Calculated properties

[SevenNet-0 (machine-learned potential)] tetragonal ordered Zr0.2Ti0.8N (I4/mmm): volume = 10.3 Å3/atom
[DFT-HSE06] trigonal Al4InFe7 (P-3m1): total magnetic moment per atom = 1.56 Bohr magnetons per atom
[PBEsol+D3(BJ)] monoclinic ordered Sn1.5Si1.5N4 (Pm): average electron effective mass = 0.32 m_e
[r2SCAN+SOC] tetragonal Co4WNb5 (P4/mmm), +1.5% strain along [001], no Poisson relaxation: average DOS within approximately ±0.2 eV of the Fermi level = 1.117 states/eV per atom
[EV93] monoclinic CH7N7O4 (Pc), at 4 GPa (remark: doubtful): directional harmonic mean hole mass ⟨1/m_h*⟩⁻¹ = 5.476 m_e
[MACE-MPA-0 (machine-learned potential)] tetragonal FeMn2Ge (P4/mmm): volume = 12.2 Å3/atom
[DFT-r2SCAN] trigonal Al2VTi3N2 (P-3m1): formation energy = -1.20 eV per atom
[DFT-r2SCAN] FeCo5Al2 (I4/mmm): volume = 11.5 Å3/atom
[DFT-HSE06] MgPbP2 (I-42d), +1.6% uniaxial strain along [001]: avg. transverse strain ε_T = -0.583 %
[DFT-r2SCAN] delafossite CoPtO2, +3% uniaxial deformation along [0001]: average DOS within approximately ±0.2 eV of the Fermi level = 0.223 states/eV per atom, elastic strain energy = 16.73 meV per atom, uniaxial stress (tension positive) = 17.05 GPa
[DFT-PBEsol] Sr3TiGeO7 (I4mm): lowest optical phonon frequency at Γ (imaginary shown as negative) = 92.24 1/cm, direction-averaged optical dielectric constant = 4.838, static refractive index n(0) averaged over directions = 2.200, double refraction (n_e − n_o) = -0.051
[r2SCAN+D3(BJ)] orthorhombic SnSSe (Pmc21): formation energy = -0.50 eV per atom
[DFT-PBEsol] La4SiGe3 (Cm): θ_D from elastic constants = 277.8 K
[DFT-PBEsol] NaBaP (F-43m): average electron effective mass = 0.23 m_e
[DFT-HSE06] monoclinic InSbSe2 (C2/m): calculated VBM–CBM gap = 0.69 eV
[DFT-r2SCAN] orthorhombic Y4SiGeSe2 (Cmmm): average DOS within approximately ±0.2 eV of the Fermi level = 0.172 states/eV per atom